Formula	System	Method	Remark	Core-level O 1s binding energy (from the vacuum level of the adsorbate-free surface, calibrated to one measured line) [eV]	Core-level O 1s binding-energy shift (relative to the substrate's own line) [eV]	Initial-state part of the O 1s shift (relative to the substrate's own line) [eV]	Final-state (screening) part of the O 1s shift (relative to the substrate's own line) [eV]
bare monoclinic-phase HfO2 (-111) substrate	surface O atom (bonded to H and 2 Hf; 0.1 Å above the adsorbate-free surface's top heavy atom) beside reacted H2S (split into SH (on Hf) and H (on O)), coverage 0.76 per nm²	r²SCAN ΔSCF on r²SCAN+rVV10 geometries	its lab check passed, but had no case like this; other products may be lower	537.03	1.55	0.44	1.11